Calculated properties

Crystal & Symmetry & System & Method & Remark & Result \\
\hline
rhombohedral Sc$_{4}$C$_{2}$Bi & R$\bar{3}$m, #166 & W on the Sc site (WSc) (site 2 of 2), 25% W & DFT (r2SCAN) & - & DOS within ~0.4 eV of E$_{F}$ 0.554 states/eV per atom \\
orthorhombic LaFe$_{2}$AlO$_{6}$ & Imm2, #44 & (100) face, 11.1 Å film & HSE03 & - & maximum local spin moment 4.095 Bohr magnetons \\
orthorhombic V$_{4}$Cr$_{3}$Ru & Pmmm, #47 & - & hybrid DFT (HSE06) & - & calculated energy gap 0.00 eV \\
orthorhombic MgLa$_{2}$Ir$_{3}$Ge$_{4}$ & C222, #21 & Sb on the Ge site (SbGe) (site 1 of 3), 1 in 12 & DFT (PBEsol) & - & DOS within ~0.4 eV of E$_{F}$ 0.565 states/eV per atom \\
Li2SnF6 & P42/mnm & - & BLYP & - & calculated maximum gap around the Fermi energy 5.059 eV; calculated highest occupied to lowest unoccupied eigenvalue gap 5.059 eV \\
UIr2Si2 & P4/nmm & (100) surface, 8.1 Å film & rVV10 & not the ground state & magnetic moment per atom 0.34 μB/atom \\
orthorhombic Rb$_{2}$NiS$_{2}$ & Immm, #71 & - & MACE-MPA-0+D3(BJ) (machine-learned potential) & - & bulk modulus B 38 GPa \\
Mo2SSeTe2 & - & neutral Te vacancy (site 2 of 2) in a sheet, 36-atom cell & N12-SX & - & calculated maximum gap around the Fermi energy 1.492 eV; calculated highest occupied to lowest unoccupied eigenvalue gap 1.492 eV \\